Computed values

At the PET-OMat-S+D3(BJ) (machine-learned potential) level, 2H-SnS<sub>2</sub> (-0.8% uniaxial deformation along [11-20]) shows an E<sub>strained</sub> − E<sub>unstrained</sub> of 0.560 meV per atom and a uniaxial stress σ (positive in tension) of -1.011 GPa. According to PET-OMat-S (machine-learned potential), SnSi<sub>2</sub> (I-4m2, No. 119) (+2% isotropic strain within the (001) plane) has an E<sub>strained</sub> − E<sub>unstrained</sub> of 6.582 meV per atom and a mean in-plane normal stress in the tension-positive convention of 2.044 GPa. According to PBEsol, rock salt CaO (Fm-3m, No. 225) (under uniaxial strain of +1.6% in the [110] direction, other dimensions fixed) has an E<sub>strained</sub> − E<sub>unstrained</sub> of 2.082 meV per atom and a uniaxial stress σ (positive in tension) of 3.377 GPa. According to PBEsol, ZnCdMg<sub>2</sub>O<sub>4</sub> (P4mm, No. 99) (-4.5% isotropic strain within the (001) plane) has an E<sub>strained</sub> − E<sub>unstrained</sub> of 15.47 meV per atom and a mean in-plane normal stress in the tension-positive convention of -3.705 GPa. According to HSE06, rutile GeO<sub>2</sub> (under +6.75% shear between [001] and [110]) has an E<sub>strained</sub> − E<sub>unstrained</sub> of 20.93 meV per atom and a shearing stress of 10.72 GPa. According to r²SCAN, zircon-type VLuO<sub>4</sub> (+2.4% uniaxial deformation along [001]) has an E<sub>strained</sub> − E<sub>unstrained</sub> of 5.749 meV per atom and a uniaxial stress σ (positive in tension) of 5.859 GPa. At the PBEsol level, CsLi2BiBr6 (R-3) (-0.5% biaxial strain in the (10-10) plane) shows an E<sub>strained</sub> − E<sub>unstrained</sub> of 0.140 meV per atom and a mean in-plane normal stress in the tension-positive convention of -0.126 GPa. According to CHGNet 0.3.0+D3(BJ) (machine-learned potential), MoW<sub>3</sub>S<sub>5</sub>Se<sub>3</sub> (P3m1, No. 156) (+1.6% uniaxial deformation along [11-20]) has an E<sub>strained</sub> − E<sub>unstrained</sub> of 1.425 meV per atom and a uniaxial stress σ (positive in tension) of 1.609 GPa. According to MACE-MPA-0 (machine-learned potential), Pb<sub>5</sub>S<sub>2</sub>Se<sub>2</sub>Te (R3m, No. 160) (under uniaxial strain of +2% in the [0001] direction, other dimensions fixed) has an E<sub>strained</sub> − E<sub>unstrained</sub> of 2.222 meV per atom and a uniaxial stress σ (positive in tension) of 1.070 GPa. At the PBEsol level, ordered Ga<sub>0.5</sub>Al<sub>0.5</sub>Sb (P3m1, No. 156) (+2% uniaxial deformation along [0001]) shows an E<sub>strained</sub> − E<sub>unstrained</sub> of 3.359 meV per atom and a uniaxial stress σ (positive in tension) of 2.015 GPa. According to LDA, HfS3 (P21/m) (+1.8% shear strain between [100] and [010]) has an E<sub>strained</sub> − E<sub>unstrained</sub> of 0.695 meV per atom and a shearing stress of 0.636 GPa. At the PET-OMat-S (machine-learned potential) level, BiSeO (I4/mmm) (-1% uniaxial strain along [001]) shows an E<sub>strained</sub> − E<sub>unstrained</sub> of 0.534 meV per atom and a uniaxial stress σ (positive in tension) of -0.825 GPa. At the r²SCAN level, ordered Ga<sub>0.4</sub>Al<sub>0.6</sub>As (Cm, No. 8) (under uniaxial strain of -2.4% in the [100] direction, other dimensions fixed) shows an E<sub>strained</sub> − E<sub>unstrained</sub> of 6.394 meV per atom and a uniaxial stress σ (positive in tension) of -3.793 GPa. At the BEEF-vdW level, Pb<sub>2</sub>Tl<sub>2</sub>S<sub>3</sub> (C2/m, No. 12) (-1% isotropic strain within the (001) plane) shows an E<sub>strained</sub> − E<sub>unstrained</sub> of 1.193 meV per atom and a mean in-plane normal stress in the tension-positive convention of -0.580 GPa. According to PET-OMat-S (machine-learned potential), CoIrMoW (Pmmm, No. 47) (+1.2% isotropic strain within the (001) plane) has an E<sub>strained</sub> − E<sub>unstrained</sub> of 5.200 meV per atom and a mean in-plane normal stress in the tension-positive convention of 4.791 GPa. According to r²SCAN, ScIn3GaN5 (R3m) (-0.75% biaxial strain in the (0001) plane) has an E<sub>strained</sub> − E<sub>unstrained</sub> of 1.513 meV per atom and a mean in-plane normal stress in the tension-positive convention of -2.250 GPa. According to PBEsol, CuAuRb<sub>2</sub>Se<sub>2</sub> (C2/m, No. 12) (+2% uniaxial deformation along [001]) has an E<sub>strained</sub> − E<sub>unstrained</sub> of 1.581 meV per atom and a uniaxial stress σ (positive in tension) of 0.728 GPa. According to PBEsol, Cd<sub>2</sub>RbCsP<sub>2</sub> (P4mm, No. 99) (+0.8% isotropic strain within the (001) plane) has an E<sub>strained</sub> − E<sub>unstrained</sub> of 0.676 meV per atom and a mean in-plane normal stress in the tension-positive convention of 0.489 GPa. According to r²SCAN, HfSnK<sub>2</sub>Se<sub>4</sub> (P2/m, No. 10) (under +2.25% shear between [100] and [010]) has an E<sub>strained</sub> − E<sub>unstrained</sub> of 1.412 meV per atom and a shearing stress of 0.713 GPa. At the r²SCAN level, HgTl2PbBr4 (C2/m) (-1.5% biaxial strain in the (010) plane) shows an E<sub>strained</sub> − E<sub>unstrained</sub> of 1.171 meV per atom and a mean in-plane normal stress in the tension-positive convention of -0.369 GPa. According to PBEsol, IrN2 (P21/c) (-1.5% uniaxial strain along [100]) has an E<sub>strained</sub> − E<sub>unstrained</sub> of 4.866 meV per atom and a uniaxial stress σ (positive in tension) of -11.52 GPa. At the mBEEF level, Ba<sub>4</sub>O<sub>3</sub> (P-43m, No. 215) (ε<sub>biax</sub> = +3.6% in the (111) plane, all other strains zero) shows an E<sub>strained</sub> − E<sub>unstrained</sub> of 16.59 meV per atom and a mean in-plane normal stress in the tension-positive convention of 2.404 GPa. At the MACE-MPA-0 (machine-learned potential) level, AlLaLi<sub>2</sub>O<sub>4</sub> (I-42m, No. 121) (+1.6% isotropic strain within the (110) plane) shows an E<sub>strained</sub> − E<sub>unstrained</sub> of 2.605 meV per atom and a mean in-plane normal stress in the tension-positive convention of 2.178 GPa. According to AM05, Zr<sub>2</sub>N<sub>2</sub>Se (P6<sub>3</sub>/mmc, No. 194) (+1% isotropic strain within the (0001) plane) has an E<sub>strained</sub> − E<sub>unstrained</sub> of 2.854 meV per atom and a mean in-plane normal stress in the tension-positive convention of 3.154 GPa. At the LDA level, V<sub>2</sub>Mg<sub>2</sub>O<sub>7</sub> (C2/m, No. 12) (-1% isotropic strain within the (100) plane) shows an E<sub>strained</sub> − E<sub>unstrained</sub> of 1.285 meV per atom and a mean in-plane normal stress in the tension-positive convention of -1.752 GPa. According to PBEsol, alpha-TeO<sub>2</sub> (-2% isotropic strain within the (110) plane) has an E<sub>strained</sub> − E<sub>unstrained</sub> of 5.791 meV per atom and a mean in-plane normal stress in the tension-positive convention of -3.463 GPa. According to r²SCAN, Mg2SeTe (P4/mmm) (+2.25% shear strain between [100] and [001]) has an E<sub>strained</sub> − E<sub>unstrained</sub> of 1.448 meV per atom and a shearing stress of 0.880 GPa. According to LDA, Ba3CaTe4 (Cmmm) (-2% biaxial strain in the (001) plane) has an E<sub>strained</sub> − E<sub>unstrained</sub> of 7.096 meV per atom and a mean in-plane normal stress in the tension-positive convention of -1.486 GPa. At the PET-MAD-S 1.6 (machine-learned potential) level, NiAs-type TiSe (P63/mmc) (+2% biaxial strain in the (11-20) plane, other dimensions held) shows an E<sub>strained</sub> − E<sub>unstrained</sub> of 11.76 meV per atom and a mean in-plane normal stress in the tension-positive convention of 5.313 GPa. According to GFN1-xTB (tight binding), rutile TiO<sub>2</sub> (P4<sub>2</sub>/mnm, No. 136) (under +1.8% shear between [110] and [001]) has an E<sub>strained</sub> − E<sub>unstrained</sub> of 0.964 meV per atom and a shearing stress of 1.848 GPa. According to SevenNet-0+D3(BJ) (machine-learned potential), SnSrK<sub>2</sub>S<sub>4</sub> (I-42m, No. 121) (ε<sub>biax</sub> = -4.5% in the (001) plane, all other strains zero) has an E<sub>strained</sub> − E<sub>unstrained</sub> of 19.89 meV per atom and a mean in-plane normal stress in the tension-positive convention of -3.093 GPa. According to PBEsol, In3AlAs2Sb2 (Cmm2) (+0.5% uniaxial strain along [010]) has an E<sub>strained</sub> − E<sub>unstrained</sub> of 0.151 meV per atom and a uniaxial stress σ (positive in tension) of 0.338 GPa.